Calculated properties

PBEsol on HSE06 geometries predicts that Sr on Hf's site next to Ta on Hf's site in HfZrO4 in Pc (polar orthorhombic phase, Hf and Zr in alternate (001) planes, charge 0, spin 1/2, about C1 symmetry, nucleus: Zr with 7 O at 2.03 to 2.29 Å, 4.01 Å from the atom with the most spin) (remark: this charge is never the stable one; the isotropic part is numerically unsure by about 3 MHz; the isotropic part lacks core polarization) has an isotropic ⁹¹Zr HFCC of -11.2 MHz.
DFT-HSE06 predicts that Nb on Zr's site next to interstitial H in monoclinic ZrO2 in P21/c (charge +1, spin 1/2, about C1 symmetry, nucleus: Zr with 7 O at 2.05 to 2.26 Å, 3.41 Å from the atom with the most spin) (remark: hardly checked against measurements for such a metal; the isotropic part is numerically unsure by about 3 MHz; the isotropic part lacks core polarization) has an isotropic ⁹¹Zr HFCC of -10.7 MHz.